crystal	space group	system	method	result	observed
CdZn5Se4Te2	P31m	-	mTASK	computed minimum direct band gap 2.424 eV	-
stannane	No. 15	-	GW (G0W0 from r2SCAN)	computed minimum direct band gap 8.141 eV	-
GeSi5	P-3m1	-	GW (G0W0 from PBEsol)	computed minimum direct band gap 1.650 eV	-
HgI	I4/mmm	-	evGW@r2SCAN	computed minimum direct band gap 3.490 eV	-
Rb$_2$CdSnTe$_4$	No. 121	-	HSE06	computed minimum direct band gap 1.974 eV; hole effective mass (harmonic mean over directions) 0.736 m₀	-
BaTa2S6	C2/m	+1% biaxial strain in the (100) plane	HSE06	computed minimum direct band gap 2.161 eV; hole effective mass (harmonic mean over directions) 0.606 m₀; strain energy E$_s$ 1.212 meV/atom; average in-plane stress (tensile positive) 0.777 GPa	-
molybdenum diselenide	No. 187	at 1 GPa	PBEsol	computed minimum direct band gap 1.535 eV	MoSe2 (2H, P63/mmc) at ambient pressure: smallest direct gap 1.6 eV
Na$_4$HgP$_2$	No. 166	[0001] axis strained uniaxially by -0.75%	r²SCAN	computed minimum direct band gap 1.548 eV	-
Pb3STeSe	C2/m	-	r2SCANh	computed minimum direct band gap 1.092 eV	-
SrLaAgSe$_3$	No. 12	-	PBEsol+D3(BJ)	computed minimum direct band gap 0.939 eV	-
Cs$_2$Ag$_2$HfSe$_4$	No. 21	-	PBEsol	computed minimum direct band gap 2.129 eV	-
ZnSnCl6	R-3	-1.5% biaxial strain in the (0001) plane	HSE06	computed minimum direct band gap 3.253 eV; strain energy E$_s$ 2.121 meV/atom; average in-plane stress (tensile positive) -0.758 GPa	-